Within HSE06+D3, BaCdOTe (R3m) is found to have a calculated least direct gap of 2.59 eV, a density of 6.04 g/cm³ and an energy above competing phases of -45 meV/atom. ordered AgGaSe₀.₅S₁.₅ (C2) was studied in DFT-r2SCAN, where its density equals 4.94 g/cm³, its energy above competing phases equals 3 meV/atom and its cohesive energy equals 3.45 eV/atom. the Cu₆GaGe (011̄8) surface (R3̄m) was studied in DFT-r2SCAN, where its surface energy equals 1.20 J/m2. Within DFT-r2SCAN, a neutral Ce vacancy in BaCeO3 (Pnma) (Ce-rich) is found to have a formation energy of 15.11 eV. Within band alignment (HSE06, as a correction to r2SCAN), the (121) surface of Gd2MgHfO6 (P21/m) (remark: about 1.3 eV less on a face of like energy) is found to have a barrier for holes from GaAs by HSE06 of 2.02 eV and a limiting barrier from GaAs by HSE06 at the most stable face of 2.02 eV. Within DFT-r2SCAN, Ge₄Sb₄Ti₃W (P4/nmm) is found to have a volume of 18.6 Å³/atom. Cs₃K₂O₁₈Ti₈ (Pm) was studied in DFT-r2SCAN, where its magnetic moment equals 0.00 μB/atom. Within DFT-r2SCAN, La2Al2O (Fd-3m) is found to have a density of 5.55 g/cm³, an energy above competing phases of 68 meV/atom, a cohesive energy of 5.08 eV/atom and a states at Fermi level of 0.54 per eV per atom.